DFT results

Crystal, Space group, System, Method, Remark, Result
monoclinic ZrO₂, -, "complex of strontium substituting for zirconium and niobium substituting for zirconium, charge 0, spin 1/2, about C1 symmetry, nucleus: Sr with 7 O at 2.34 to 2.47 Å, part of the defect, 2.38 Å from the atom with the most spin", DD-PBE0 on HSE06 geometries, "this charge is never the stable one; the sign means little, as η is near 1", quadrupole coupling eQVzz/h of ⁸⁷Sr -63.9 MHz
β-Ga₂O₃, C2/m, "strontium substituting for gallium, charge +2, spin 3/2, on the Ga site with 6 O at a mean 2.00 Å, about Cs symmetry, nucleus: Sr with 7 O at 2.33 to 2.76 Å, part of the defect, 2.38 Å from the atom with the most spin", r2SCAN on HSE06 geometries, "a lower, rearranged state exists; a state with opposed spins is lower; the ground state is unsure", quadrupole coupling eQVzz/h of ⁸⁷Sr -38.9 MHz; net spin on the atom (in its Voronoi cell) 0.017 electrons